| compound | space group | case | functional | remark | A_iso(³¹P) [MHz] | anisotropic part of the ³¹P hyperfine tensor, (A∥ − a_iso)/2 [MHz] |
|---|---|---|---|---|---|---|
| indium phosphide | - | Na incorporated on the In sublattice, charge -1, spin 1/2, about C3v symmetry, nucleus: P with 4 In at 2.56 Å, 3.86 Å from the atom with the most spin, mean of 3 alike | HSE06 hybrid DFT | the isotropic part lacks core polarization | 28.4 | 18.6 |
| wurtzite GaN | P63mc | Fe on Ga's site next to P on N's site, charge -1, spin 2, about Cs symmetry, nucleus: P with 3 Ga at 2.20 Å and 1 Fe at 2.25 Å, part of the defect, 2.25 Å from the atom with the most spin | DD-PBE0 on HSE06 geometries | the isotropic part lacks core polarization | 59.6 | 4.51 |
| gallium phosphide | - | Au incorporated on the Ga sublattice, charge -1, spin 1/2, about Cs symmetry, nucleus: P with 4 Ga at 2.36 to 2.38 Å, 3.85 Å from the atom with the most spin, mean of 2 alike | PBEsol on HSE06 geometries | the isotropic part lacks core polarization; in a test radical the isotropic part was over 25% off the all-electron value | 34.0 | 13.6 |
| low quartz (silica) | - | P incorporated on the Si sublattice neighboring Zr incorporated on the Si sublattice, charge 0, spin 1/2, about C1 symmetry, nucleus: P with 4 O at 1.58 to 1.73 Å, part of the defect and with the most spin | HSE06 hybrid DFT | this charge is never the stable one; the isotropic part lacks core polarization | 3338 | 150 |